DFT results

compound; symmetry; system; theory; remark; V/N [Å³/atom]
CoCu5; P4/mmm, no. 123; -; r2SCAN; -; 11.4
Li4OBr2; I4/mmm, no. 139; -; optPBE-vdW; -; 15.3
Zr2MnCo6Sn3; Immm, no. 71; -; HSE06; doubtful; 15.4
Rh2CuPb; Fm-3m, no. 225; -; SCAN; -; 15.1
Cd5SnS5Te; P3m1, no. 156; -; TM; -; 22.1
RbClF2; R-3m, no. 166; -; PBEsol; -; 25.9
CaN2Cl2; C2/m; +1.6% biaxial strain in the (001) plane; r2SCAN+rVV10; -; 25.9
CuBS2; I-42d; -; vdW-DF; -; 15.3